Task: estimate the PBEsol+D3(BJ) result for Al2InN3 (Imm2) (remark: doubtful: it includes the strain energy of another functional's geometry).
Answer: E_form -1.0 eV/atom

Task: estimate the rev-vdW-DF2 result for Be4IBr6Cl (Pm) ((2,2) superlattice).
Answer: E_form -1.2 eV/atom

Task: estimate the DFT (PBE) result for WTaSiGe (Pmm2) ((2,2) superlattice).
Answer: E_form -0.1 eV/atom

Q: What does PBE+D3 give for AlIn2N3 (P3m1) (remark: doubtful: it includes the strain energy of another functional's geometry)?
A: The E_form is -0.4 eV/atom.

Q: What does DFT (PBE) give for Hf2HgZnO6 (R-3) ((2,2) superlattice)?
A: The E_form is -2.4 eV/atom.

Q: What does DFT-LDA give for Zr3CN (R32) (remark: doubtful: it includes the strain energy of another functional's geometry)?
A: The E_form is -1.2 eV/atom.

Task: estimate the PET-OMat-S (machine-learned potential) result for FeCoNi (P3m1).
Answer: E_form 0.0 eV/atom

Task: estimate the PBE+D3(BJ) result for Cd2MgCaCl8 (P21/m) ((2,2) superlattice).
Answer: E_form -1.7 eV/atom

Task: estimate the DFT (PBE) result for GaAlO3 (Cm) (remark: doubtful: it includes the strain energy of another functional's geometry).
Answer: E_form -2.4 eV/atom

Task: estimate the DFT (PBEsol) result for AuSnCu4Ag2 (P3m1) ((1,1) superlattice).
Answer: E_form 0.2 eV/atom

Q: What does PET-MAD-S 1.6 (machine-learned potential) give for chalcopyrite AlCuSe2 (I-42d)?
A: The E_form is -0.8 eV/atom.

Q: What does DFT-LDA give for Ga2Al2P3N (Amm2) ((1,1) superlattice)?
A: The E_form is -0.5 eV/atom.

Q: What does optB88-vdW give for an atomically thin sheet of MoTe2 (remark: doubtful: it includes the strain energy of another functional's geometry)?
A: The E_form is -0.2 eV/atom.

Q: What does DFT (PBEsol) give for Ni2SnBi (P-6m2) (3 + 3 superlattice)?
A: The E_form is -0.2 eV/atom.

Q: What does DFT-LDA give for BiAl2Ti4Sb (Pmmm) ((1,1) superlattice)?
A: The E_form is -0.2 eV/atom.

Task: estimate the DFT (PBEsol) result for In2Al2As3Sb (C2).
Answer: E_form -0.2 eV/atom

Task: estimate the DFT (PBE) result for Zn3SSeTe (Cm).
Answer: E_form -0.6 eV/atom

Task: estimate the r2SCAN meta-GGA result for CdHgZn2Se2Te2 (Pc) (2 + 2 superlattice) (remark: doubtful: it includes the strain energy of another functional's geometry).
Answer: E_form -0.6 eV/atom

Q: What does PET-OMat-S (machine-learned potential) give for ordered NiGe0.5Si0.5 (Pmc21)?
A: The E_form is -0.4 eV/atom.

Task: estimate the DFT (PBEsol) result for TiClF (P63/mmc) (remark: doubtful: it includes the strain energy of another functional's geometry).
Answer: E_form -1.9 eV/atom

Task: estimate the DFT (PBEsol) result for BaCaZrNbO6 (Cm) (1 + 1 superlattice).
Answer: E_form -3.1 eV/atom

Task: estimate the r2SCAN+rVV10 result for CuNiPt (P3m1) (remark: doubtful: it includes the strain energy of another functional's geometry).
Answer: E_form 0.0 eV/atom

Q: What does DFT-LDA give for KTlPb2I6 (C2/m) (2 + 2 superlattice) (remark: doubtful: it includes the strain energy of another functional's geometry)?
A: The E_form is -1.1 eV/atom.

Q: What does PBE+D3(BJ) give for ordered CdS0.5Te0.5 (P-4m2) (remark: doubtful: it includes the strain energy of another functional's geometry)?
A: The E_form is -0.5 eV/atom.

Task: estimate the r2SCAN meta-GGA result for Au6ScMg (P-3m1) ((2,2) superlattice).
Answer: E_form -0.5 eV/atom

Task: estimate the DFT (PBE) result for α-FeSO4.
Answer: E_form -1.2 eV/atom
Experimentally, it has a formation enthalpy of -928.85 kJ/mol (298 K).

Task: estimate the RPBE result for VTi2ZrSi2Ge2 (Pmmm) ((2,2) superlattice).
Answer: E_form -0.4 eV/atom

Q: What does DFT (PBEsol) give for AlGa3P2Sb2 (Cm) (remark: doubtful: it includes the strain energy of another functional's geometry)?
A: The E_form is -0.2 eV/atom.

Task: estimate the PET-OMat-S (machine-learned potential) result for VZrHfN3 (P3m1).
Answer: E_form -1.5 eV/atom

Q: What does AM05 give for PdPt3Si2Ge2 (Pm) ((1,1) superlattice) (remark: doubtful: it includes the strain energy of another functional's geometry)?
A: The E_form is -0.6 eV/atom.

Task: estimate the WC result for ordered PbGe0.5Sn0.5 (P-4m2) (remark: doubtful: it includes the strain energy of another functional's geometry).
Answer: E_form 0.3 eV/atom

Task: estimate the WC result for V4C2AsP (P-3m1) ((2,2) superlattice) (remark: doubtful: it includes the strain energy of another functional's geometry).
Answer: E_form -0.7 eV/atom